Computed values

compound  space group  method  min. optical phonon freq. at Γ (imag. as negative) [cm^-1]
In3Na  I4/mmm, #139  r2SCAN meta-GGA  69.52